DFT results

When Hg5SeTe4 (space group I-4m2) is calculated with r²SCAN, the mean atomic volume is 34.4 Å³ per atom.
We ran SG4 on Mg6BiSbN (space group F-43m) (ε_biax = +3% in the (001) plane) and found that its mean atomic volume is 20.0 Å³ per atom.
We ran PET-OMAD-S (machine-learned potential) on calcium selenide (Ca4Se3) (space group R-3m) (ε_biax = +1% in the (11-20) plane) and found that its mean atomic volume is 28.5 Å³ per atom.
We ran MACE-MPA-0 (machine-learned potential) on Cd4Cu2S5O (space group C2/m) (external pressure of 5 GPa) and found that its mean atomic volume is 17.3 Å³ per atom.
We ran PET-OMat-S (machine-learned potential) on Pb3CdSeTe3 (space group Cm) (external pressure of 6 GPa) and found that its mean atomic volume is 28.9 Å³ per atom.
We ran rev-vdW-DF2 on molybdenum vanadium telluride (MoVTe4) (space group P-3m1) (ε_biax = +1% in the (0001) plane) and found that its mean atomic volume is 25.5 Å³ per atom.
We ran GGA-PBEsol on the Sc-Ti-Mg compound ScTi4Mg5 (space group P4/mmm) and found that its mean atomic volume is 19.5 Å³ per atom.
When B4N3As (space group Amm2) is calculated with PET-OMAD-S (machine-learned potential), the mean atomic volume is 7.8 Å³ per atom.